gaseous CF3I, name: trifluoroiodomethane / B2GP-PLYP-D3(BJ)//ωB97X-D3(BJ) / IP_vert: 10.44 eV / adiabatic ionization potential: 10.15 eV
amorphous InGaZnO4 at zero adsorbate coverage, etch step *GaF2 + HF(g) → *GaF2-F + H (on 1 O) (HF splitting its H-F bond; once the site has reacted with 2 HF), lateral cell area of 1.16 nm² / RPBE//r2SCAN+rVV10 (remark: not checked against measurements; a lower path may exist; a surface atom is also pulled from its site; one patch of a glass that a learned potential made) / intrinsic activation energy (relative to the adsorbed reactant): 0.59 eV / transition-state energy relative to the separated reactants: 0.30 eV
a-In–Ga–Zn–O with cation ratio In:Ga:Zn = 4:2:3, O atom (bonded to 2 In and 2 Ga; 3.68 Å from the defect) at interstitial H (charge +1; as a hydroxyl; nearest metals Zn at 2.3 Å, In at 2.4 Å, Ga at 2.5 Å, Zn at 2.7 Å and In at 3.0 Å) / DFT-r2SCAN (remark: not checked against measurements; a learned potential made the glass; includes a lasting rearrangement of the glass; without the cell's charged background, about 0.2 eV higher per unit of positive charge; with the core hole its sign may differ) / initial-state O 1s binding energy relative to the average for oxygen in the defect-free film: -0.13 eV / initial-state chemical shift of the O 1s XPS binding energy from the same atom's defect-free value: -0.03 eV
gaseous tris(acetylacetonato)rhodium (Rh(acac)3), C atom (bonded to O and 2 C; one of 6 alike), isolated molecule / RPBE ΔSCF on r2SCAN+rVV10 geometries (remark: its lab check passed, but lacked some of these elements) / C 1s binding energy (referenced to the vacuum level, calibrated to one measured line): 291.41 eV / C 1s chemical shift referenced to the carbon atom bonded to 4 H in the free CH4 molecule: 0.57 eV
Si(100)-(2×1) with coadsorbed OH and H (one pair per dimer, all OH along one edge of the dimer row), band of the bend of SiH bonded to three Si (4 modes per cell) at the reacting site before the step O-H* + MoO2Cl2 → O-MoO2Cl* + HCl, lateral cell size 1.2 nm² / r2SCAN+rVV10 (remark: not checked against measurements; this method's intensities are noisy on Si and Ge, and weak ones by twofold or more) / IR intensity per cell with the field normal to the surface: 0.6 km/mol
a-In–Ga–Zn–O with cation ratio In:Ga:Zn = 1:3:2, Ga atom (bonded to 4 O; 2.98 Å from the defect) at interstitial H (charge -1; as H on metal; nearest metals Zn at 1.7 Å, Zn at 1.7 Å, Ga at 2.8 Å, Ga at 3.0 Å and Ga at 3.4 Å) / DFT-r2SCAN (remark: not checked against measurements; a learned potential made the glass; usually not the lowest form at this charge; without the cell's charged background, about 0.2 eV higher per unit of positive charge; with the core hole its sign may differ) / initial-state Ga 1s binding energy relative to the average for gallium in the defect-free film: -0.06 eV / initial-state chemical shift of the Ga 1s XPS binding energy from the same atom's defect-free value: -0.01 eV
Al(N(CH3)3)* → Al* + N(CH3)3* on Al-terminated Al3Ta(110) / rev-vdW-DF2 (remark: this method missed its lab check) / activation energy (Ea) relative to the adsorbed reactant state: 0.22 eV
fcc Rh(111) / one sheet of 2H-MoS2 / fcc Rh(111) junction, listed from the bottom up, matched at 4:3:4 surface cells, strained by up to 1.3%, each crystal's close-packed rows turned from the last one's by 30° then 30°, the two leads twinned, taking the sheet's zigzag rows / PBEsol + Landauer transport (remark: the same calculation in r2SCAN missed its lab check on sharp joins of pure metals; an idealized interface) / specific resistance: 1.76 fΩ m² / R̄: 79.4 % / Landauer conductance per unit area: 0.4503 ×10¹⁵ S/m²
pristine anatase TiO2(101), F atom (in F5Mo; bonded to Mo; F-Mo 1.81 Å; one of 2 alike) of reacted MoF6 (split into F5Mo (on O and Ti) and F (on Ti)), at a coverage of 0.86/nm² / r2SCAN+rVV10 (remark: other products may be lower) / z − z(top heavy atom of the adsorbate-free surface): 2.7 Å
MoOCl(ads) → MoCl(ads) + O(ads) on Si-terminated Mo5Si3(110) / r2SCAN+rVV10//rev-vdW-DF2 (remark: this method puts whole depositions too far uphill) / ΔE of reaction with adsorbates at infinite separation: -0.35 eV
amorphous In-Ga-Zn oxide (In:Ga:Zn = 3:1:2), Zn atom (bonded to 4 O; 3.52 Å from the defect) at an O vacancy holding two H (charge +2; as one H on metal and a hydroxyl; the missing O was bonded to 1 In, 1 Ga and 2 Zn; nearest metals Zn at 1.7 Å, Ga at 2.0 Å, Zn at 2.1 Å, In at 3.0 Å and Ga at 3.4 Å) / DFT-r2SCAN (remark: not checked against measurements; a learned potential made the glass; includes a lasting rearrangement of the glass; without the cell's charged background, about 0.2 eV higher per unit of positive charge; with the core hole its sign may differ) / initial-state Zn 1s binding energy relative to the average for zinc in the defect-free film: -0.10 eV / initial-state chemical shift of the Zn 1s XPS binding energy from the same atom's defect-free value: -0.15 eV
atomic P on the Si-terminated tetragonal MoSi2(112) surface, lowest-energy site at a coverage of 1.2 P/nm² / rev-vdW-DF2 / ν_min(P) (lowest of 3 modes, fixed host): 183 cm^-1 / intermediate frequency among the three frozen-host vibrational modes of the phosphorus atom: 300 cm^-1 / frozen-host frequency of the hardest of the three vibrational modes of the phosphorus atom: 350 cm^-1
(Zn, Zr) co-doped layered hexagonal AlN with 12.5% Zn and 12.5% Zr on the cation sites, layers held flat, σ = 0, single SQS configuration, Al36Zn6Zr6N48 / DFT-r2SCAN (remark: not checked against measurements) / a-axis length: 3.368 Å / unit-cell edge c: 4.324 Å
HF-assisted water attack on SiH2(SiH3)–Br (molecular model of halogen-etched silicon) with Si–Br bond rupture in aqueous solution, 3 extra explicit H2O, [etchant] = 1 M, direct, adduct-free alternative to the lowest pathway found / r2SCAN-D4/SMD//B3LYP-D4 (remark: this method missed its lab check; rough, as a constrained structure stands in for a saddle) / free energy of activation ΔG_act (25 °C, max. rise from reactants or any prior minimum): 45.9 kJ mol⁻¹
alpha-quartz SiO2 in P3221, nitrogen–copper complex (N_O–Cu_i), charge +2, C1 symmetry, atom: the defect's N, with 2 Si and 1 Cu as neighbours / DFT-r2SCAN / Einstein wavenumber ν̃_E in the stiffest direction with the remaining atoms held fixed: 904 cm^-1 / single-atom vibrational frequency along the axis of intermediate stiffness with all other atoms frozen: 635 cm^-1 / ν̃_E (softest axis, all other atoms fixed): 420 cm^-1
aqueous conversion of [In(C4H13N3)(H2O)3]³⁺ (octahedral, singlet, ligand bound by 3 amine N) to [In(C4H14N3)(OH)(H2O)3]³⁺ (octahedral, singlet, ligand bound by 2 amine N, protonated at amine N), balanced by liquid water; ligand, in any protonation state: diethylenetriamine / ωB97M-V/SMD//B3LYP-D4 with 12 explicit outer waters and a learned potential's vibrations (remark: not checked against measurements; unsure by about 10 kJ/mol) / change in standard Gibbs free energy at 25 °C: 13.0 kJ mol⁻¹
m-HfO2, tellurium incorporated on the oxygen sublattice, O site with Hf coordination number 3 and average bond distance 2.08 Å, supercell moment 0 μB for charge +2, 1 μB for charge +1 / DFT-HSE06 (remark: it has rearranged away from the named sites; one charge is never the lowest (negative U); such values missed their lab check) / E_rel (q = +2, from the q = +1 geometry): 1.63 eV / Huang–Rhys factor in charge state +2, starting from the geometry of charge state +1: 65 / effective phonon frequency ħΩ for charge state +2 in the +2/+1 configuration coordinate diagram: 22 meV / E_rel (q = +1, from the q = +2 geometry): 1.75 eV / Huang–Rhys factor in charge state +1, starting from the geometry of charge state +2: 82 / effective phonon frequency ħΩ for charge state +1 in the +2/+1 configuration coordinate diagram: 19 meV
lithium–magnesium neutral-atom pair in isolation, lowest-lying state found, measured from the free-atom dissociation limit / scalar-relativistic LDA (remark: not checked against measurements) / interatomic potential energy U(r) at r = 0.05 Å: 7509.6 eV / interatomic potential energy U(r) at r = 0.07 Å: 4826.4 eV / interatomic potential energy U(r) at r = 0.1 Å: 2906.9 eV / interatomic potential energy U(r) at r = 0.125 Å: 2054.9 eV / interatomic potential energy U(r) at r = 0.15 Å: 1515.1 eV / interatomic potential energy U(r) at r = 0.2 Å: 899.8 eV
monoclinic ZrO2 in P21/c, Te on O's site, on the O site with 3 Zr neighbours at a mean 2.09 Å, net spin 1 μB at charge +1 and 0 μB at charge 0 / HSE06 + one-dimensional multiphonon theory (remark: it has rearranged away from the named sites; one charge is never the lowest (negative U); the host also self-traps holes; from an extrapolated curve; depends on where the coupling is taken; such values missed their lab check badly, and real capture can be far faster) / direct MPE hole capture cross section at 300 K (initial charge 0): 2.2e-23 cm² / direct MPE hole capture cross section at 150 K (initial charge 0): 3e-24 cm² / direct MPE hole capture cross section at 450 K (initial charge 0): 2.1e-22 cm² / direct multiphonon hole capture coefficient at 300 K for the defect in charge state 0: 1.4e-16 cm³/s / activation energy of the hole capture cross section near 300 K for charge state 0: 0.12 eV
wurtzite Al0.67Sc0.33N with B on 16.7% of the cation sites, (0001) film at -2% biaxial strain, one quasi-random Al24Sc16B8N48 cell, uniform polarization reversal through the layered hexagonal structure / HSE06 on r2SCAN+rVV10 geometries / calculated E_gap (at the transition state): 2.6 eV
Sr in place of Zr at the 180° domain wall on (010) in polar orthorhombic (Pca21) ZrO2, with the tetragonal pattern reversed and the polar layers in register, which is locally Pbca, charge -2, defect at (0, 0, 0) of the non-polar parent's cell, one defect per 54 Å² of wall, wall moving with oxygen crossing the cation plane / PBEsol on r2SCAN+rVV10 geometries (remark: not checked against measurements) / energy barrier for moving the defect-free domain wall over the same wall area: 0.650 eV
an isolated pair of neutral Cr and Kr atoms, lowest electronic state found, relative to the separate atoms / scalar-relativistic LDA (remark: not checked against measurements) / interatomic potential energy U(r) at r = 0.6 Å: 818.2 eV / interatomic potential energy U(r) at r = 0.7 Å: 494.3 eV / interatomic potential energy U(r) at r = 0.8 Å: 303.8 eV / interatomic potential energy U(r) at r = 0.9 Å: 188.1 eV / interatomic potential energy U(r) at r = 1 Å: 119.6 eV / interatomic potential energy U(r) at r = 1.1 Å: 78.43 eV
CH3Cl(ads) → CH3(ads) + Cl(ads) on the Mo(110) surface / harmonic transition-state theory on optB88-vdW//rev-vdW-DF2 (remark: the same calculation in rev-vdW-DF2 missed its lab check on barriers) / log10(kf/s⁻¹) at 200 °C: 11.4 / log10(kf/s⁻¹) at 300 °C: 11.8 / log10(kf/s⁻¹) at 400 °C: 12.1 / 300 °C reverse rate constant per site at unit coverages, log10(k/s⁻¹): -9.2 / log10 of the reactive sticking coefficient at 300 °C: 0.0
surface reaction MoBr4_ads + H_ads → MoBr3_ads + HBr_ads on Si-terminated Mo3Si(110) / optB88-vdW//rev-vdW-DF2 (remark: this method puts whole depositions too far uphill) / ΔE of reaction with adsorbates at infinite separation: 0.42 eV